Calculated properties

With RPBE//rev-vdW-DF2, we obtain for breakdown of CH₂NC already adsorbed on Al/Ir-terminated IrAl(110) into CH₂* and CN* an E_a from the adsorbed reactant of 0.40 eV. Calculations on the reaction MoCl3* → MoCl2* + Cl* on Mo(111) with optB88-vdW//rev-vdW-DF2 (remark: the same calculation in rev-vdW-DF2 missed its lab check) yield an E_a from the adsorbed reactant of 0.21 eV. Calculations on dissociation of adsorbed CH₃NH into CH₃N* and H* on Si-terminated Mo₅Si₃(110) with RPBE//rev-vdW-DF2 yield an E_a from the adsorbed reactant of 1.39 eV. Calculations on the reaction Ir(CH2CHCH2)2* → Ir(CH2CHCH2)* + CH2CHCH2* on Si-terminated IrSi(011) (axes b < a < c) with rev-vdW-DF2 (remark: this method missed its lab check; the barrier may be too low, as DFT didn't follow the whole path) yield an E_a from the adsorbed reactant of 0.44 eV. Calculations on *RhCl₂ → *RhCl + *Cl on the Al/Rh-terminated RhAl(110) facet with rev-vdW-DF2 (remark: this method missed its lab check) yield an E_a from the adsorbed reactant of 0.35 eV. Calculations on SiI₃CH₃_ads → SiI₂CH₃_ads + I_ads on silicon-terminated TiSi₂(111) with the C54 structure with rev-vdW-DF2 (remark: this method missed its lab check) yield an E_a from the adsorbed reactant of 0.27 eV and an apparent activation energy relative to the gas-phase reactant of -0.42 eV. Calculations on the CF₃C(O)₂CHC(CF₃)O* fragmentation step giving CHC(CF₃)O* + CF₃C(O)O* on an Rh(211) slab with optB88-vdW//rev-vdW-DF2 (remark: the same calculation in rev-vdW-DF2 missed its lab check) yield an E_a from the adsorbed reactant of 0.41 eV. Calculations on cleavage of hydrogen from surface-bound CH₃CH(CH₃)CH₃, with CH₃C(CH₃)CH₃ and H both staying adsorbed, on tetragonal WSi₂(112) terminated by silicon with r2SCAN+rVV10//rev-vdW-DF2 (remark: the same calculation in rev-vdW-DF2 missed its lab check) yield an E_a from the adsorbed reactant of 1.32 eV and an apparent activation energy relative to the gas-phase reactant of 0.92 eV. With rev-vdW-DF2, we obtain for SiHCl₃* → SiHCl₂* + Cl* on Si-precovered Ni/Si-terminated NiSi(111) (2.6 Si/nm²) (surface cell area 1.16 nm²) (remark: this method missed its lab check on clean surfaces' barriers) an E_a from the adsorbed reactant of 1.15 eV, a reverse barrier height, E_b,rev, from products at infinite separation on the surface of 1.90 eV and an apparent activation energy relative to the gas-phase reactant of 0.75 eV. With optB88-vdW//rev-vdW-DF2, we obtain for dissociation of adsorbed NbCl₄ into NbCl₃* and Cl* on Si-terminated NbSi₂(101̄2) (remark: the same calculation in rev-vdW-DF2 missed its lab check; the saddle is mainly another motion than the bond's breaking) an E_a from the adsorbed reactant of 0.09 eV. With r2SCAN+rVV10//rev-vdW-DF2, we obtain for C₂H₄* → 2 CH₂* on Si-terminated Mo₃Si(110) (remark: the same calculation in rev-vdW-DF2 missed its lab check) an E_a from the adsorbed reactant of 0.95 eV and an apparent activation energy relative to the gas-phase reactant of 0.08 eV. Calculations on the reaction Ru(Cp)* → Ru(cyclo[CCHCHCHCH])* + H* on Ru(10-11) with r2SCAN+rVV10//rev-vdW-DF2 (remark: the same calculation in rev-vdW-DF2 missed its lab check) yield an E_a from the adsorbed reactant of 0.95 eV. Calculations on Al(CH₃CH(CH₂)CH₃)(Me-amd) dissociation to Al(CH₃CH(CH₂)CH₃) + Me-amd on CoAl(110) (Al/Co-terminated, all species adsorbed) (Me-amd: N,N'-dimethylacetamidinate) with optB88-vdW//rev-vdW-DF2 (remark: the same calculation in rev-vdW-DF2 missed its lab check) yield an E_a from the adsorbed reactant of 0.26 eV. Calculations on breakdown of CNH₂ already adsorbed on Al-terminated Al₃Ta(110) into NH₂* and adsorbed C with RPBE//rev-vdW-DF2 yield an E_a from the adsorbed reactant of 0.81 eV. With r2SCAN+rVV10//rev-vdW-DF2, we obtain for *Co(CH₂CHCH₂)(CO) → *Co(CH₂CHCH₂) + *CO on the Si-terminated (111) facet of CoSi₂ (remark: the same calculation in rev-vdW-DF2 missed its lab check) an E_a from the adsorbed reactant of 0.38 eV. Calculations on the elementary step TiNI₃* → TiI₃* + N* over the TiN(100) facet terminated by both nitrogen and titanium with rev-vdW-DF2 (remark: this method missed its lab check) yield an E_a from the adsorbed reactant of 2.98 eV.